Relaxed structures from a DFT study of these cases:
- P on Si's site with added H near the interface of Si4O5N2 on Si(001)
- P on Si's site near the interface of Si4O5N2 on Si(001)

They can include metastable forms and reference structures, such as a clean host or a free molecule. Learned potentials proposed many of the starting structures, and made any amorphous part.

A periodic cell (H7N22O54PSi153, charge +2), relaxed in r2SCAN:
237
Lattice="11.5491 0 0 0 11.5491 0 -0.5436 -0.5228 28.8671" pbc="T T T"
O 10.913 7.291 0.157
O 3.309 11.336 0.35
O 0.397 11.357 0.325
Si 10.299 11.424 0.489
Si 2.197 3.558 0.642
Si 9.296 3.848 0.553
O 5.153 6.026 0.599
Si 4.582 7.54 0.647
Si 4.955 11.263 0.611
Si 5.197 3.281 0.808
Si 9.467 7.448 0.984
Si 2.277 7.595 0.999
Si 1.847 11.36 1.126
Si 9.558 1.797 1.815
O 5.557 8.082 1.842
Si 5.475 5.236 2.035
Si 1.795 5.535 2.024
Si 9.544 9.58 1.96
Si 5.495 1.467 2.143
Si 9.381 5.523 2.223
Si 1.835 1.841 2.25
Si 5.535 9.667 2.298
Si 1.817 9.415 2.387
Si 7.589 1.729 3.267
Si 11.348 1.87 3.411
Si 7.395 5.608 3.411
Si 11.404 5.564 3.417
Si 7.618 9.664 3.397
Si 3.648 5.558 3.498
Si 11.331 9.473 3.508
Si 3.702 1.728 3.628
Si 3.682 9.573 3.745
Si 7.498 3.663 4.737
Si 7.5 7.617 4.702
Si 7.585 -0.055 4.827
Si 11.36 7.507 4.808
Si 11.362 11.457 4.795
Si 3.695 3.694 4.919
Si 11.376 3.718 4.862
Si 3.701 7.511 4.875
Si 3.647 11.451 5.064
Si 9.408 7.546 6.126
Si 5.664 -0.104 6.232
Si 9.473 -0.088 6.202
Si 1.744 3.696 6.233
Si 5.642 3.688 6.208
Si 9.415 3.717 6.159
Si 1.736 7.548 6.181
Si 5.642 7.566 6.179
Si 1.667 -0.096 6.26
Si 5.64 5.639 7.548
Si 9.422 5.645 7.534
Si 1.716 9.486 7.537
Si 5.619 9.492 7.548
Si 9.446 9.488 7.504
Si 1.724 1.803 7.618
Si 5.624 1.797 7.597
Si 9.454 1.819 7.571
Si 1.743 5.641 7.574
Si 3.681 1.782 8.922
Si 7.537 1.804 8.942
Si 7.533 5.648 8.935
Si 3.695 5.653 8.911
Si 11.353 5.654 8.919
Si 3.655 9.511 8.869
Si 7.539 9.497 8.901
Si 11.354 9.502 8.895
Si 11.36 1.807 8.956
Si 3.658 7.61 10.25
Si -0.177 -0.138 10.291
Si 3.662 -0.142 10.27
Si 7.519 -0.131 10.275
Si -0.174 3.725 10.293
Si 3.68 3.707 10.265
Si 7.527 3.725 10.291
Si -0.172 7.605 10.264
Si 7.529 7.586 10.271
Si 5.581 -0.132 11.632
Si 9.435 -0.121 11.635
Si 1.765 3.686 11.641
Si 5.595 3.724 11.64
Si 9.451 3.698 11.641
Si 9.461 7.62 11.62
Si 5.583 7.67 11.606
Si 1.759 -0.142 11.662
Si 1.745 7.588 11.652
Si 5.51 5.727 12.881
Si 9.524 5.664 12.898
Si 1.741 1.772 13.043
Si 5.569 1.779 12.995
Si 9.427 1.777 13.021
Si 1.754 5.618 12.962
Si 9.409 9.534 13.014
Si 1.798 9.501 13.056
Si 5.63 9.553 13.066
Si 7.52 5.803 14.052
Si -0.152 5.485 14.344
Si -0.206 9.476 14.32
Si -0.211 1.698 14.405
Si 7.48 1.743 14.382
Si 3.681 1.807 14.412
Si 3.65 5.694 14.356
Si 3.738 9.507 14.47
Si 7.55 9.643 14.503
Si 7.311 3.882 15.28
Si -0.081 7.496 15.541
Si 7.519 7.571 15.599
Si 3.62 3.775 15.723
Si -0.197 -0.229 15.78
Si 3.727 -0.09 15.804
Si -0.288 3.562 15.808
Si 3.679 7.562 15.852
Si 7.615 -0.005 16.05
Si 9.055 3.868 16.751
Si 5.606 4.458 16.806
Si 9.51 7.117 16.792
P 1.673 8.301 16.787
Si 1.733 0.119 17.015
H 1.693 1.626 17.026
Si 5.741 6.827 16.967
Si 1.692 4.085 17.06
H 1.566 5.554 17.216
Si 5.569 -0.039 17.313
N 9.313 5.443 17.383
Si 9.686 -0.051 17.484
O 8.292 2.776 17.778
O 5.358 10.097 18.186
O 6.031 3.953 18.339
O 1.378 7.696 18.271
N 5.641 1.337 18.435
N 9.801 7.625 18.429
O 9.485 10.21 18.449
O 10.239 1.105 18.535
O 2.023 3.508 18.549
O 6.282 6.969 18.506
Si 6.89 2.596 18.616
Si 9.713 5.991 18.946
Si 1.839 -0.1 19.368
Si 9.393 8.923 19.436
O 11.127 5.393 19.454
O 3.413 8.639 19.533
Si 4.429 9.913 19.537
N 3.558 -0.135 19.604
Si 1.813 8.33 19.721
Si 4.538 1.287 19.813
Si 7.139 7.044 19.891
N 1.039 1.412 19.987
N 7.802 8.646 20.006
Si 10.86 1.281 20.052
O 7.402 2.306 20.111
Si 1.923 2.954 20.066
N 8.484 5.902 20.108
N 1.184 9.944 20.063
N 3.483 2.469 20.615
O 1.354 7.058 20.689
O 7.567 -0.323 20.784
Si 0.443 5.651 20.81
O 10.371 8.992 20.778
O 5.415 9.675 20.793
O 10.576 -0.054 20.906
O 10.151 2.472 20.897
H 6.141 6.813 20.934
O 1.322 4.244 20.953
Si 7.018 9.727 21.061
Si 7.06 1.159 21.234
Si -0.106 10.164 21.194
N 5.382 1.115 21.353
Si 9.011 5.622 21.722
N 10.748 5.838 22.022
H 2.948 0.445 22.119
Si 3.899 1.559 22.101
O 8.615 4.135 22.213
Si 9.255 2.655 22.263
O 8.01 1.622 22.455
O 8.099 6.679 22.548
O 7.318 9.258 22.595
O 0.544 10.361 22.674
Si 7.231 7.803 23.31
O 5.642 7.42 23.364
O 10.18 2.451 23.562
O 3.954 2.025 23.663
H 1.256 4.714 23.741
Si 10.96 6.148 23.709
O 10.799 7.735 24.06
Si 1.008 10.882 24.167
H 7.065 4.376 24.33
N 0.861 5.454 24.307
O 3.226 8.094 24.338
O 2.516 -0.084 24.39
O 9.648 5.523 24.457
O 0.056 0.549 24.623
Si 4.706 7.511 24.68
Si 3.581 1.023 24.928
Si 10.492 1.668 24.934
N 7.837 7.74 24.915
N 0.875 9.477 25.131
N 7.106 4.944 25.165
Si 8.384 6.076 25.309
Si 10.903 8.746 25.331
O 4.917 0.26 25.434
O 4.595 6.028 25.373
O 9.788 9.91 25.424
Si 2.195 8.499 25.545
O 9.212 0.926 25.6
N 5.38 8.619 25.818
O 11.014 2.78 25.976
Si 1.349 5.548 25.959
Si 7.064 8.828 26.026
N 7.279 10.55 26.026
O 3.03 1.936 26.149
Si 5.729 5.146 26.157
O 1.812 7.073 26.222
Si 8.907 11.017 26.228
O 2.472 4.464 26.398
Si 5.944 -0.082 26.652
O 10.874 7.91 26.713
O 2.956 9.375 26.665
N 5.095 3.671 26.79
N 8.865 6.144 26.941
Si 3.402 3.283 27
N 0.007 5.254 27.011
Si 4.457 9.102 27.163
O 6.502 1.296 27.308
Si -0.396 3.616 27.338
O 6.285 6.028 27.418
Si 10.455 6.507 27.415
O 7.455 8.379 27.548
O 9.237 11.016 27.828
Si 6.081 2.753 27.91
Si 7.62 6.792 27.932
N 5.103 10.54 27.885
O 0.711 2.828 28.21
O 4.389 7.9 28.229
O 9.886 3.59 28.315
O 7.42 3.456 28.487
H 1.202 7.33 28.52
N 3.189 2.986 28.731

A periodic cell (H7N22O54PSi153, charge +1, net moment 1 μB), relaxed in r2SCAN:
237
Lattice="11.5491 0 0 0 11.5491 0 -0.5436 -0.5228 28.8671" pbc="T T T"
O 10.911 7.302 0.163
O 3.309 11.331 0.314
O 0.401 11.357 0.293
Si 10.306 11.423 0.49
Si 2.2 3.56 0.641
Si 9.3 3.851 0.577
O 5.152 6.032 0.588
Si 4.575 7.543 0.65
Si 4.951 11.254 0.619
Si 5.207 3.288 0.824
Si 9.465 7.457 1.002
Si 2.273 7.605 1.007
Si 1.851 11.359 1.112
Si 9.561 1.794 1.806
O 5.547 8.079 1.845
Si 5.471 5.245 2.033
Si 1.788 5.537 2.002
Si 9.551 9.592 1.957
Si 5.488 1.461 2.131
Si 1.837 1.835 2.224
Si 9.371 5.529 2.23
Si 5.532 9.672 2.287
Si 1.819 9.437 2.379
Si 7.583 1.732 3.258
Si 11.353 1.87 3.405
Si 7.383 5.622 3.414
Si 11.402 5.574 3.416
Si 7.615 9.67 3.389
Si 3.64 5.574 3.491
Si 11.336 9.473 3.514
Si 3.696 1.736 3.622
Si 3.687 9.584 3.742
Si 7.491 3.666 4.724
Si 7.494 7.627 4.701
Si 11.358 -0.081 4.788
Si 7.58 -0.046 4.82
Si 11.375 3.719 4.848
Si 11.352 7.512 4.806
Si 3.689 3.703 4.899
Si 3.693 7.525 4.865
Si 3.639 -0.08 5.054
Si 9.409 3.721 6.15
Si 9.403 7.548 6.13
Si 5.656 -0.094 6.227
Si 9.47 -0.078 6.202
Si 1.741 3.703 6.226
Si 5.633 3.697 6.197
Si 1.732 7.552 6.18
Si 5.635 7.573 6.176
Si 1.664 -0.088 6.258
Si 5.642 5.642 7.542
Si 9.412 5.644 7.533
Si 1.704 9.494 7.529
Si 5.612 9.499 7.542
Si 9.438 9.495 7.502
Si 1.719 1.814 7.616
Si 5.617 1.81 7.589
Si 9.443 1.833 7.577
Si 1.74 5.646 7.571
Si 3.678 1.797 8.926
Si 7.524 5.638 8.94
Si 3.694 5.655 8.909
Si 11.348 5.654 8.916
Si 3.646 9.52 8.862
Si 7.53 9.501 8.9
Si 11.35 9.51 8.893
Si 7.517 1.823 8.95
Si 11.359 1.825 8.962
Si 3.655 7.618 10.243
Si -0.188 -0.128 10.29
Si 3.657 -0.136 10.264
Si 7.499 -0.122 10.271
Si -0.174 3.741 10.313
Si 3.689 3.72 10.281
Si 7.516 3.733 10.331
Si -0.188 7.608 10.257
Si 7.52 7.581 10.265
Si 5.565 -0.137 11.636
Si 9.417 -0.102 11.621
Si 1.735 7.595 11.63
Si 9.447 7.612 11.61
Si 5.575 7.664 11.599
Si 1.759 -0.132 11.654
Si 1.778 3.711 11.658
Si 5.577 3.737 11.694
Si 9.454 3.7 11.665
Si 9.525 5.672 12.916
Si 5.516 5.764 12.941
Si 1.749 1.785 13.04
Si 5.573 1.757 13.016
Si 9.441 1.77 13.044
Si 1.755 5.658 12.986
Si 1.774 9.495 13.041
Si 9.361 9.542 12.97
Si 5.628 9.534 13.067
Si 7.536 5.827 14.086
Si -0.261 9.516 14.248
Si -0.178 1.723 14.416
Si 7.488 1.746 14.387
Si 3.675 1.81 14.412
Si -0.148 5.522 14.352
Si 3.634 5.764 14.42
Si 3.718 9.495 14.452
Si 7.545 9.65 14.496
Si 7.322 3.889 15.293
Si -0.151 7.554 15.487
Si 7.562 7.608 15.633
Si 3.632 3.797 15.748
Si -0.182 -0.238 15.771
Si 3.708 -0.108 15.819
Si -0.298 3.607 15.818
P 3.755 7.63 15.905
Si 7.627 -0.012 16.043
Si 1.698 8.444 16.62
Si 9.055 3.876 16.755
Si 5.618 4.425 16.825
Si 9.534 7.119 16.789
Si 5.831 6.769 16.939
H 1.794 1.77 17.019
Si 1.731 3.267 17.023
Si 1.757 10.826 16.994
Si 5.582 -0.061 17.279
N 9.329 5.458 17.407
Si 9.695 -0.08 17.451
O 8.31 2.782 17.794
O 5.374 10.057 18.139
H 0.164 7.719 18.315
O 1.197 7.855 18.286
N 5.661 1.304 18.425
O 6.028 3.921 18.366
O 9.558 10.171 18.436
O 10.229 1.086 18.508
O 6.273 6.929 18.51
N 10.027 7.608 18.462
Si 6.906 2.571 18.612
O 1.976 3.683 18.597
Si 9.775 5.955 18.957
Si 1.856 -0.154 19.333
O 3.388 8.601 19.447
Si 9.454 8.907 19.443
O 11.177 5.343 19.475
Si 4.44 9.873 19.475
N 3.576 -0.171 19.569
Si 4.56 1.248 19.795
Si 1.819 8.346 19.804
N 1.069 1.398 19.874
Si 7.166 7.007 19.873
N 7.847 8.606 19.948
Si 10.882 1.276 19.997
O 7.418 2.272 20.105
Si 1.948 2.953 20.056
N 8.531 5.894 20.1
N 1.23 9.935 20.182
N 3.502 2.437 20.588
O 7.567 -0.366 20.742
O 1.384 7.017 20.68
O 5.427 9.595 20.722
Si 0.469 5.597 20.848
O 10.389 9.005 20.812
O 10.607 -0.043 20.878
O 10.198 2.466 20.869
H 6.182 6.792 20.93
O 1.347 4.197 21.016
Si 7.032 9.678 21.006
Si 7.079 1.117 21.217
N 5.397 1.072 21.339
Si -0.102 10.186 21.252
Si 9.032 5.602 21.73
N 10.768 5.827 22.034
H 2.954 0.422 22.097
Si 3.914 1.529 22.087
Si 9.291 2.623 22.239
O 8.644 4.101 22.186
O 8.056 1.572 22.42
O 8.097 6.65 22.534
O 7.328 9.214 22.537
O 0.495 10.416 22.737
Si 7.233 7.781 23.301
O 5.642 7.413 23.355
O 10.212 2.418 23.54
O 3.971 2.01 23.638
Si 10.973 6.145 23.729
H 1.188 4.63 23.802
O 10.828 7.734 24.066
Si 1.011 10.909 24.226
H 7.081 4.361 24.34
N 0.873 5.445 24.315
O 3.233 8.091 24.33
O 2.529 -0.073 24.387
O 9.644 5.523 24.44
O 0.087 0.584 24.709
Si 4.712 7.506 24.683
Si 3.599 1.032 24.93
N 7.847 7.74 24.898
Si 10.487 1.683 24.956
N 0.886 9.483 25.147
N 7.112 4.948 25.162
Si 8.39 6.075 25.316
Si 10.912 8.751 25.342
O 4.932 0.266 25.427
O 4.604 6.022 25.366
O 9.799 9.918 25.409
Si 2.211 8.503 25.547
O 9.202 0.925 25.582
N 5.39 8.614 25.811
O 10.956 2.829 25.978
Si 1.359 5.549 25.975
Si 7.071 8.828 26.017
N 7.283 10.55 26.01
O 3.041 1.957 26.129
Si 5.737 5.141 26.163
O 1.816 7.078 26.21
Si 8.909 11.016 26.229
O 2.488 4.471 26.397
Si 5.95 -0.083 26.659
O 10.876 7.917 26.718
O 2.978 9.38 26.652
N 5.107 3.669 26.79
N 8.877 6.148 26.938
Si 3.413 3.289 27.016
N 0.017 5.266 27.02
Si 4.473 9.1 27.17
O 6.506 1.297 27.304
Si -0.393 3.63 27.361
O 6.299 6.036 27.407
Si 10.462 6.515 27.43
O 7.472 8.379 27.532
O 9.239 11.016 27.819
Si 6.094 2.754 27.926
Si 7.631 6.795 27.941
N 5.116 10.536 27.881
O 0.739 2.826 28.175
O 4.394 7.887 28.217
O 9.917 3.622 28.364
O 7.451 3.452 28.46
H 1.206 7.342 28.523
N 3.2 2.988 28.729

A periodic cell (H7N22O54PSi153, charge +2), relaxed in r2SCAN:
237
Lattice="11.5491 0 0 0 11.5491 0 -0.5436 -0.5228 28.8671" pbc="T T T"
O 10.914 7.294 0.163
O 3.307 11.325 0.321
O 0.4 11.352 0.298
Si 10.306 11.419 0.497
Si 9.3 3.844 0.566
O 5.156 6.025 0.591
Si 4.949 11.253 0.624
Si 2.197 3.557 0.657
Si 4.576 7.535 0.652
Si 5.197 3.282 0.828
Si 9.47 7.448 1.004
Si 2.275 7.588 1.012
Si 1.85 11.352 1.118
Si 9.561 1.789 1.807
O 5.552 8.072 1.843
Si 5.473 5.237 2.035
Si 1.793 5.527 2.021
Si 9.552 9.582 1.956
Si 5.486 1.457 2.137
Si 1.838 1.826 2.233
Si 9.38 5.516 2.227
Si 5.534 9.664 2.285
Si 1.818 9.424 2.376
Si 7.584 1.722 3.26
Si 11.351 1.861 3.409
Si 7.39 5.606 3.414
Si 11.403 5.561 3.427
Si 7.616 9.655 3.386
Si 3.649 5.562 3.503
Si 11.337 9.458 3.51
Si 3.697 1.725 3.63
Si 3.687 9.57 3.738
Si 7.493 3.65 4.73
Si 7.494 7.613 4.699
Si 7.579 -0.064 4.816
Si 11.351 7.502 4.809
Si 11.357 11.451 4.781
Si 3.696 3.688 4.913
Si 11.373 3.704 4.857
Si 3.695 7.516 4.87
Si 3.637 11.451 5.053
Si 9.4 7.536 6.131
Si 9.47 -0.102 6.192
Si 1.741 3.685 6.233
Si 5.641 3.674 6.214
Si 9.408 3.703 6.16
Si 1.731 7.538 6.181
Si 5.637 7.56 6.18
Si 5.655 11.43 6.22
Si 1.661 -0.109 6.252
Si 5.643 5.631 7.546
Si 9.409 5.634 7.534
Si 1.7 9.479 7.53
Si 5.611 9.485 7.549
Si 9.435 9.482 7.506
Si 1.717 1.786 7.613
Si 5.623 1.77 7.596
Si 9.443 1.797 7.571
Si 1.738 5.633 7.571
Si 3.675 1.759 8.92
Si 3.692 5.638 8.907
Si 7.525 5.637 8.945
Si 11.345 5.637 8.915
Si 3.639 9.503 8.864
Si 7.53 9.495 8.909
Si 11.348 9.491 8.896
Si 7.529 1.765 8.956
Si 11.354 1.786 8.955
Si 3.652 7.602 10.244
Si -0.188 -0.156 10.305
Si 3.65 -0.163 10.28
Si 7.515 -0.161 10.33
Si -0.189 3.707 10.286
Si 3.68 3.687 10.256
Si 7.511 3.698 10.282
Si -0.185 7.591 10.261
Si 7.521 7.587 10.278
Si 1.759 3.659 11.619
Si 5.585 3.7 11.638
Si 9.43 3.658 11.62
Si 1.736 7.567 11.639
Si 9.455 7.615 11.622
Si 5.569 7.672 11.606
Si 1.749 -0.159 11.677
Si 5.548 -0.155 11.667
Si 9.453 -0.152 11.69
Si 9.464 5.633 12.848
Si 1.745 5.59 12.938
Si 5.524 5.719 12.859
Si 5.553 1.768 13.016
Si 1.729 1.767 13.051
Si 9.427 1.773 13.053
Si 1.791 9.468 13.06
Si 5.601 9.523 13.118
Si 9.44 9.487 13.082
Si 7.504 5.788 14.059
Si -0.213 5.421 14.239
Si 3.659 5.674 14.312
Si -0.2 1.708 14.433
Si 7.47 1.731 14.383
Si 3.656 1.812 14.422
Si -0.146 9.442 14.402
Si 3.678 9.491 14.524
Si 7.547 9.649 14.518
Si 7.298 3.865 15.287
Si -0.115 7.357 15.507
Si 7.473 7.58 15.601
Si 3.622 3.804 15.743
Si -0.197 -0.226 15.821
Si 3.724 -0.08 15.821
Si 11.233 3.613 15.835
Si 3.7 7.492 15.867
Si 7.614 -0.003 16.062
Si 9.45 7.041 16.723
Si 9.021 3.853 16.757
Si 5.609 4.435 16.826
P 1.675 6.87 16.895
Si 1.737 0.19 17.022
H 1.71 1.694 17.046
Si 1.688 4.249 17.049
Si 5.74 6.781 16.989
Si 5.577 -0.035 17.302
N 9.25 5.443 17.436
Si 9.667 -0.044 17.483
O 8.293 2.765 17.802
O 1.28 7.845 18.165
O 5.37 10.099 18.178
H 10.945 7.825 18.345
N 5.64 1.335 18.434
O 6.033 3.948 18.368
O 10.224 1.103 18.543
O 6.269 6.949 18.534
N 9.937 7.64 18.457
O 9.497 10.195 18.457
Si 6.886 2.585 18.627
O 1.969 3.741 18.57
Si 9.71 5.925 18.977
Si 1.844 -0.065 19.349
O 11.157 5.407 19.447
O 3.404 8.634 19.437
Si 9.361 8.98 19.501
Si 4.423 9.915 19.506
N 3.556 -0.134 19.602
Si 1.815 8.36 19.665
Si 4.538 1.293 19.805
N 1.045 1.475 19.939
Si 7.112 7.02 19.919
Si 10.865 1.312 20.042
Si 1.93 3.017 20.048
N 7.786 8.629 19.996
N 1.178 9.954 20.028
O 7.398 2.297 20.12
N 8.498 5.927 20.125
N 3.489 2.501 20.569
O 1.361 7.071 20.608
O 7.538 -0.335 20.775
Si 0.454 5.667 20.835
O 10.375 9.018 20.794
O 5.388 9.638 20.77
O 10.613 -0.03 20.898
O 10.149 2.491 20.894
O 1.329 4.269 20.986
H 6.122 6.791 20.965
Si 6.984 9.72 21.063
Si 7.047 1.155 21.243
Si -0.078 10.189 21.205
N 5.365 1.119 21.349
Si 9.019 5.643 21.762
N 10.757 5.871 22.023
H 2.895 0.51 22.085
Si 3.883 1.591 22.093
O 8.616 4.144 22.197
Si 9.254 2.66 22.27
O 8.013 1.617 22.449
O 8.085 6.713 22.522
O 7.302 9.257 22.582
O 0.589 10.376 22.662
Si 7.217 7.812 23.332
O 5.633 7.426 23.363
O 3.958 2.042 23.649
O 10.179 2.461 23.561
Si 10.967 6.166 23.732
H 1.141 4.614 23.809
O 10.818 7.75 24.066
Si 1.026 10.9 24.179
N 0.862 5.451 24.306
O 3.228 8.099 24.33
O 2.531 -0.062 24.373
H 7.077 4.357 24.35
O 9.621 5.543 24.413
O 0.059 0.566 24.598
Si 4.703 7.513 24.694
Si 3.594 1.043 24.934
Si 10.494 1.677 24.945
N 7.838 7.751 24.917
N 0.882 9.493 25.126
N 7.103 4.957 25.163
Si 8.379 6.082 25.322
Si 10.909 8.763 25.347
O 4.929 0.278 25.424
O 4.596 6.028 25.372
O 9.792 9.922 25.417
Si 2.201 8.508 25.543
O 9.216 0.927 25.591
N 5.381 8.621 25.821
O 11.016 2.796 25.971
Si 1.351 5.549 25.97
Si 7.061 8.836 26.04
N 7.278 10.557 26.02
O 3.03 1.957 26.138
Si 5.728 5.145 26.169
O 1.803 7.081 26.198
Si 8.905 11.021 26.24
O 2.478 4.471 26.394
Si 5.942 -0.075 26.663
O 10.881 7.917 26.716
O 2.963 9.383 26.654
N 5.098 3.673 26.795
N 8.875 6.154 26.938
Si 3.404 3.292 27.022
N 0.006 5.258 27.01
Si 4.457 9.105 27.176
O 6.502 1.303 27.307
Si -0.391 3.618 27.353
O 6.295 6.042 27.409
Si 10.462 6.513 27.428
O 7.466 8.382 27.55
O 9.236 11.016 27.828
Si 6.083 2.757 27.932
Si 7.629 6.794 27.948
N 5.105 10.542 27.883
O 0.725 2.831 28.202
O 4.379 7.89 28.22
O 9.887 3.592 28.315
O 7.43 3.461 28.482
H 1.213 7.311 28.524
N 3.191 2.99 28.734

A periodic cell (H7N22O54PSi153, charge +2), relaxed in r2SCAN:
237
Lattice="11.5491 0 0 0 11.5491 0 -0.5436 -0.5228 28.8671" pbc="T T T"
O 10.912 7.295 0.161
O 3.306 11.327 0.325
O 0.4 11.354 0.301
Si 10.306 11.42 0.498
Si 9.296 3.842 0.56
O 5.152 6.025 0.592
Si 4.946 11.253 0.629
Si 2.191 3.561 0.666
Si 4.572 7.536 0.654
Si 5.189 3.283 0.831
Si 9.469 7.449 1.004
Si 2.272 7.589 1.013
Si 1.849 11.354 1.121
Si 9.561 1.791 1.806
O 5.551 8.072 1.844
Si 5.472 5.237 2.036
Si 1.792 5.531 2.026
Si 9.552 9.583 1.956
Si 5.484 1.457 2.139
Si 1.838 1.827 2.239
Si 9.384 5.514 2.223
Si 5.533 9.664 2.287
Si 1.818 9.424 2.377
Si 7.584 1.723 3.258
Si 11.35 1.862 3.409
Si 7.393 5.605 3.41
Si 11.402 5.562 3.428
Si 7.617 9.655 3.385
Si 3.65 5.564 3.505
Si 11.337 9.459 3.51
Si 3.697 1.726 3.634
Si 3.687 9.57 3.739
Si 7.495 3.652 4.728
Si 7.497 7.612 4.696
Si 7.581 -0.063 4.813
Si 11.351 7.503 4.808
Si 11.359 11.452 4.779
Si 3.698 3.69 4.914
Si 11.375 3.706 4.857
Si 3.697 7.517 4.872
Si 3.64 11.45 5.054
Si 9.402 7.538 6.13
Si 1.662 -0.108 6.25
Si 9.473 -0.1 6.188
Si 1.743 3.687 6.232
Si 5.645 3.676 6.212
Si 9.41 3.705 6.158
Si 1.732 7.539 6.18
Si 5.641 7.561 6.178
Si 5.659 11.431 6.22
Si 5.648 5.633 7.545
Si 9.413 5.636 7.532
Si 1.702 9.48 7.528
Si 5.618 9.486 7.548
Si 9.438 9.485 7.502
Si 1.72 1.787 7.609
Si 5.629 1.772 7.592
Si 9.447 1.799 7.567
Si 1.74 5.634 7.57
Si 3.679 1.76 8.912
Si 3.696 5.641 8.903
Si 7.531 5.64 8.944
Si 11.348 5.64 8.914
Si 3.644 9.504 8.859
Si 7.538 9.498 8.908
Si 11.35 9.493 8.894
Si 7.536 1.767 8.951
Si 11.358 1.788 8.951
Si 3.685 3.687 10.248
Si 3.658 7.604 10.24
Si -0.185 -0.153 10.301
Si 3.655 -0.161 10.272
Si 7.522 -0.156 10.327
Si -0.184 3.707 10.283
Si 7.521 3.698 10.278
Si -0.184 7.595 10.26
Si 7.532 7.591 10.277
Si 1.766 3.663 11.612
Si 5.592 3.699 11.624
Si 9.438 3.659 11.622
Si 1.74 7.573 11.633
Si 9.463 7.617 11.63
Si 5.578 7.68 11.597
Si 1.755 -0.16 11.667
Si 5.553 -0.155 11.659
Si 9.459 -0.15 11.69
Si 5.552 5.72 12.833
Si 1.752 5.595 12.929
Si 9.475 5.629 12.854
Si 1.733 1.767 13.039
Si 5.562 1.769 13.005
Si 9.429 1.776 13.056
Si 1.795 9.474 13.056
Si 5.61 9.529 13.114
Si 9.444 9.495 13.087
Si 7.512 5.793 14.058
Si -0.193 5.44 14.249
Si 3.686 5.703 14.272
Si -0.188 1.7 14.429
Si 7.468 1.722 14.385
Si 3.66 1.807 14.406
Si -0.137 9.446 14.4
Si 3.684 9.498 14.516
Si 7.547 9.643 14.521
Si 7.304 3.86 15.275
Si -0.143 7.374 15.521
Si 7.517 7.573 15.6
Si 3.633 3.825 15.685
Si -0.202 -0.225 15.825
Si 3.728 -0.075 15.822
Si 11.205 3.6 15.829
Si 3.732 7.496 15.848
Si 7.609 -0.007 16.07
Si 9.002 3.873 16.779
Si 5.617 4.459 16.803
Si 9.469 7.093 16.812
Si 1.673 4.387 16.901
P 1.682 6.918 16.856
Si 1.737 0.212 17.012
Si 5.774 6.806 16.983
H 1.715 1.718 17.056
Si 5.569 -0.043 17.317
N 9.257 5.438 17.424
Si 9.656 -0.048 17.488
O 8.254 2.785 17.816
O 1.365 7.809 18.151
O 5.34 10.097 18.193
O 5.96 3.936 18.36
N 9.793 7.625 18.443
O 10.211 1.125 18.532
N 5.622 1.327 18.458
O 6.267 6.96 18.535
O 9.473 10.222 18.472
Si 6.855 2.596 18.642
O 2.253 3.805 18.566
H 3.223 3.92 18.55
Si 9.682 5.993 18.968
Si 1.836 -0.082 19.331
O 11.122 5.398 19.441
Si 9.38 8.93 19.446
O 3.399 8.631 19.496
Si 4.419 9.906 19.541
N 3.539 -0.139 19.632
Si 1.797 8.353 19.654
Si 4.537 1.263 19.834
N 1.024 1.507 19.908
Si 7.127 7.048 19.921
Si 10.832 1.325 20.035
N 7.79 8.651 20.02
N 1.162 9.956 20.003
O 7.358 2.325 20.143
Si 1.915 2.974 20.148
N 8.469 5.904 20.135
N 3.491 2.504 20.598
O 1.339 7.07 20.605
O 7.541 -0.313 20.792
Si 0.404 5.691 20.815
O 10.365 9.019 20.782
O 5.397 9.67 20.797
O 10.629 -0.014 20.897
O 10.128 2.498 20.899
O 1.298 4.271 20.941
H 6.12 6.82 20.956
Si 7.003 9.731 21.079
Si -0.095 10.177 21.187
Si 7.045 1.165 21.262
N 5.359 1.114 21.377
Si 8.992 5.64 21.756
N 10.737 5.863 22.026
H 2.879 0.527 22.102
Si 3.892 1.584 22.131
O 8.601 4.147 22.229
Si 9.245 2.671 22.286
O 8.004 1.629 22.47
O 8.082 6.715 22.54
O 7.303 9.276 22.609
O 0.592 10.369 22.642
Si 7.217 7.823 23.338
O 5.633 7.432 23.369
O 10.187 2.464 23.564
O 3.957 2.045 23.678
Si 10.954 6.166 23.731
H 1.083 4.58 23.835
O 10.81 7.752 24.059
Si 1.021 10.889 24.162
H 7.064 4.372 24.346
N 0.852 5.449 24.302
O 3.226 8.102 24.33
O 2.525 -0.065 24.372
O 9.619 5.543 24.431
O 0.055 0.557 24.579
Si 4.702 7.516 24.696
Si 10.5 1.671 24.944
N 7.834 7.754 24.926
Si 3.583 1.033 24.956
N 0.877 9.488 25.117
N 7.096 4.957 25.169
Si 8.372 6.085 25.327
Si 10.903 8.76 25.343
O 4.922 0.271 25.435
O 4.59 6.031 25.375
O 9.79 9.923 25.419
Si 2.197 8.506 25.54
O 9.22 0.928 25.595
N 5.376 8.625 25.825
O 11.039 2.785 25.968
Si 1.342 5.547 25.968
Si 7.057 8.838 26.047
N 7.276 10.559 26.027
O 3.018 1.947 26.157
Si 5.72 5.148 26.173
O 1.796 7.078 26.192
Si 8.905 11.022 26.242
O 2.467 4.464 26.39
Si 5.941 -0.077 26.671
O 10.876 7.911 26.71
O 2.955 9.381 26.655
N 5.088 3.674 26.797
N 8.866 6.154 26.945
Si 3.395 3.292 27.028
N 0 5.254 27.011
Si 4.45 9.107 27.178
O 6.498 1.306 27.31
Si -0.394 3.612 27.351
O 6.288 6.042 27.415
Si 10.455 6.511 27.427
O 7.457 8.383 27.559
O 9.236 11.017 27.83
Si 6.073 2.758 27.935
N 5.101 10.541 27.888
Si 7.622 6.795 27.954
O 0.712 2.831 28.217
O 4.372 7.892 28.223
O 9.866 3.576 28.288
O 7.415 3.465 28.493
H 1.208 7.309 28.524
N 3.183 2.995 28.74
